Task: estimate the mBEEF result for WMoCo (P3m1, no. 156) (remark: doubtful: it includes the strain energy of another functional's geometry).
Answer: formation energy per atom 0.3 eV per atom

Q: What does rev-vdW-DF2 give for RbCuAlF$_{6}$ (P312, no. 149) (remark: doubtful: it includes the strain energy of another functional's geometry)?
A: The formation energy per atom is -2.8 eV per atom.